r2SCAN+U+rVV10 predicts that the K4W2OCl10 (114) surface (I4/mmm) (top layer 2 Cl (out of OCl4), then Cl, WCl2, 4 K, WCl2, Cl and OCl4, from the bulk band edges) has an ionization potential of 5.88 eV. DFT-r2SCAN gives the BeO (001) surface (P4_2/mnm) (top layer BeO, then BeO) an out-of-plane displacement of outer beryllium atoms (positive away from the slab centre) of -0.19 Å and an out-of-plane displacement of outer oxygen atoms (positive away from the slab centre) of -0.02 Å. DFT-r2SCAN gives v_Bi^{0} in La6BiO12 (R-3) (Bi-rich conditions) an energy of formation of 6.56 eV. DFT-r2SCAN predicts that the L21 Ni2NbAl (110) surface (top layer Ni2NbAl, then Ni2NbAl) has an out-of-plane displacement of outer nickel atoms (positive away from the slab centre) of -0.17 Å, an out-of-plane displacement of outer niobium atoms (positive away from the slab centre) of 0.06 Å and an out-of-plane displacement of outer aluminum atoms (positive away from the slab centre) of -0.01 Å.